First-principles data

crystal	space group	functional	result
Fe5Si	C2/m	r²SCAN	mean Bader basin volume (Fe) 11.2 Å³; mean Bader basin volume (Si) 13.3 Å³
Nb4VW5	P4/mmm	r²SCAN	mean Bader basin volume (Nb) 14.2 Å³; mean Bader basin volume (V) 10.7 Å³; mean Bader basin volume (W) 19.2 Å³